1. EtOH adsorbed on fluorinated bixbyite Y2O3(111), with 9.3 F per nm², coverage 0.52 per nm², intact: r2SCAN+rVV10 (remark: one of several forms of this termination) shortest bond from adsorbate O to surface Y 2.39 Å, largest change in C-O bond length on adsorption 0.016 Å